DFT results

Within r2SCAN meta-GGA, HfScY2N4 in P2/m is found to have an interband part of Im ε(ω) at a photon energy of 0.5 eV of 0.38, an interband part of Im ε(ω) at a photon energy of 0.75 eV of 2.7, an interband part of Im ε(ω) at a photon energy of 1 eV of 0.61, an interband part of Im ε(ω) at a photon energy of 1.25 eV of 0.23, an interband part of Im ε(ω) at a photon energy of 1.5 eV of 0.15 and an interband part of Im ε(ω) at a photon energy of 2 eV of 0.10. Ge4TeSe3 in Pmn21 was studied in r2SCAN+SOC, where its energy separation of the spin-split valence bands equals 72 meV and its spin splitting Δ_CB equals 0.00 meV. Within r2SCAN meta-GGA, SnGaMgSc in Pmmm is found to have a rigidity modulus of 35.4 GPa, a modulus of elasticity of 90.3 GPa, a Poisson ratio of 0.27, a crystal density of 5.28 g cm⁻³, a bulk modulus of 66.1 GPa and a universal anisotropy index A^U of 0.20. Within HSE06 hybrid DFT, C5H4BrCl2CuN in C2/c is found to have a maximum absolute site-projected moment within Cu spheres of 0.68 Bohr magnetons. Within r2SCAN+rVV10, ZrSnS4 in Pmn21 is found to have an electric field gradient V_zz at Zr of 4.64 ×10²¹ V/m², a Zr quadrupolar asymmetry parameter η_Q of 0.26, a modulus of the zirconium nuclear quadrupole coupling e²Qq/h of 19.7 MHz, a highest Zr NQR frequency of 5.85 MHz, an electric field gradient V_zz at Sn of 5.28 ×10²¹ V/m² and a Sn quadrupolar asymmetry parameter η_Q of 0.16. Within r2SCAN meta-GGA, DyAgSn in P63mc is found to have a reflectivity at 450 nm of 47 %, a reflectivity at 550 nm of 55 %, a reflectivity at 633 nm of 58 % and a reflectivity at 650 nm of 57 %. Within r2SCAN+rVV10, OsTl2Cl6 in C2/m is found to have a size of the spin moment per osmium atom with spin-orbit interaction included of 1.04 Bohr magnetons. Within HSE06 hybrid DFT, AmZnCl4 in I4_1/a is found to have a calculated bandgap energy of 2.46 eV. Co4MgP2 in P4_2/mnm was studied in r2SCAN meta-GGA, where its interband part of Im ε(ω) at a photon energy of 3 eV equals 12 and its interband part of Im ε(ω) at a photon energy of 5 eV equals 6.7. Within r2SCAN+rVV10, Sn3Cu2Cl8 in C2/m is found to have a volume per atom of 25.9 Å³ per atom. Within r2SCAN+rVV10, Rh2Ba6P in C2/m is found to have a n(Ba 5p) per atom summed over filled states of 6.0, an occupied Ba 5p band center relative to the Fermi level of -14.13 eV, a n(Rh 4d) per atom summed over filled states of 9.1, an occupied Rh 4d band center relative to the Fermi level of -1.76 eV, a n(P 3p) per atom summed over filled states of 4.9 and an occupied P 3p band center relative to the Fermi level of -2.23 eV. Within r2SCAN+rVV10, Pu2CuRbSe4 in Cmcm is found to have an energy above the convex hull of 0.0 meV atom⁻¹, a crystal binding energy relative to isolated atoms of 4.47 eV/atom, a crystal density of 7.29 g cm⁻³ and a formation enthalpy with spin-orbit coupling of -1.550 eV/atom. Mn2Rh9Ir in P4/mmm was studied in r2SCAN meta-GGA, where its ħω_p equals 4.48 eV, its Fermi velocity v_F (rms) equals 3.20 ×10⁵ m/s, its ρλ equals 8.49 ×10⁻¹⁶ Ω m², its ω_p,min equals 3.35 eV, its highest plasma frequency ω_p in any direction equals 4.95 eV and its resistivity scaling figure of merit ρλ for the best axis equals 7.01 ×10⁻¹⁶ Ω m². Within r2SCAN meta-GGA, Ag2NiBa6 in P2_1/c is found to have a mean atoms-in-molecules (AIM) basin volume for Ba of 43.0 Å^3, a mean atoms-in-molecules (AIM) basin volume for Ni of 35.7 Å^3 and a mean atoms-in-molecules (AIM) basin volume for Ag of 52.6 Å^3. AlLa2Ge3 in Pmm2 was studied in r2SCAN meta-GGA, where its interband part of Im ε(ω) at a photon energy of 0.5 eV equals 63, its interband part of Im ε(ω) at a photon energy of 0.75 eV equals 70, its interband part of Im ε(ω) at a photon energy of 1 eV equals 56, its interband part of Im ε(ω) at a photon energy of 1.25 eV equals 34, its interband part of Im ε(ω) at a photon energy of 1.5 eV equals 27 and its interband part of Im ε(ω) at a photon energy of 2 eV equals 14. Cr2ScBiO6 in R3 was studied in HSE06 hybrid DFT, where its maximum absolute site-projected moment within Cr spheres equals 2.46 Bohr magnetons. Pt9PdTi2 in P4/mmm was studied in r2SCAN meta-GGA, where its n(Ti 3d) per atom summed over filled states equals 2.7, its occupied Ti 3d band center relative to the Fermi level equals -3.08 eV, its n(Pd 4d) per atom summed over filled states equals 9.2, its occupied Pd 4d band center relative to the Fermi level equals -2.52 eV, its n(Pt 5d) per atom summed over filled states equals 8.9 and its occupied Pt 5d band center relative to the Fermi level equals -3.68 eV. Bi3La7N2 in I4/mmm was studied in r2SCAN+rVV10, where its wavelength at the reflectance minimum equals 660 nm and its R at the reflectance dip equals 26 %. Within r2SCAN meta-GGA, Ru4Ga3B2 in P4/mmm is found to have an electric field gradient V_zz at B of -0.51 ×10²¹ V/m², a B quadrupolar asymmetry parameter η_Q of 0.52, a modulus of the boron nuclear quadrupole coupling e²Qq/h of 0.499 MHz and a highest B NQR frequency of 0.261 MHz. Within r2SCAN meta-GGA, Rh2SrP4 in I4/mmm is found to have an electric field gradient V_zz at Sr of -3.91 ×10²¹ V/m², a Sr quadrupolar asymmetry parameter η_Q of 0.00, a modulus of the strontium nuclear quadrupole coupling e²Qq/h of 28.8 MHz, a highest Sr NQR frequency of 4.80 MHz, an electric field gradient V_zz at Rh of 1.43 ×10²¹ V/m² and a Rh quadrupolar asymmetry parameter η_Q of 0.00. Within r2SCAN meta-GGA, Ca2Zn(BO3)2 in C2/m is found to have a formation energy per atom of -2.76 eV/atom. RbGdS2 in R-3m was studied in r2SCAN+rVV10, where its rigidity modulus equals 29.1 GPa, its modulus of elasticity equals 72.3 GPa, its Poisson ratio equals 0.24, its crystal density equals 4.62 g cm⁻³, its bulk modulus equals 47.2 GPa and its universal anisotropy index A^U equals 0.59. SmLa2Rb3S6 in C2/m was studied in r2SCAN+rVV10, where its VB1–VB2 splitting equals 0.00 eV. C9H11CuNO3 in P-1 was studied in r2SCAN+rVV10, where its mean atoms-in-molecules (AIM) basin volume for N equals 13.0 Å^3, its mean atoms-in-molecules (AIM) basin volume for H equals 6.2 Å^3, its mean atoms-in-molecules (AIM) basin volume for Cu equals 11.5 Å^3, its mean atoms-in-molecules (AIM) basin volume for C equals 9.3 Å^3 and its mean atoms-in-molecules (AIM) basin volume for O equals 15.1 Å^3.